compound; space group; system; method; isotropic HFCC for ¹³C [MHz]; b(¹³C) (where A∥ = a + 2b) [MHz]; ∫(ρ↑ − ρ↓) dV over the atom's Voronoi cell [electrons]
4H-SiC; P63mc; interstitial C, 4H polytype, charge 0, spin 1, about Cs symmetry, nucleus: C with 1 C at 1.36 Å and 2 Si at 1.78 Å, part of the defect, 1.36 Å from the atom with the most spin; DD-PBE0 on HSE06 geometries; 9.66; 23.5; 0.631